DFT (PBE) predicts that Sn₂CuAu (space group Pmma, #51) (under uniaxial strain of -1.5% in the [010] direction) has a maximum first-shell Au–neighbour separation r_max of 2.958 angstrom and a strain averaged over the two transverse directions of 0.536 %.
DFT (PBEsol) gives Au2CuSn3 (space group P-3m1) (+1.5% uniaxial strain along [0001]) (remark: doubtful) a maximum first-shell Au–neighbour separation r_max of 2.872 angstrom.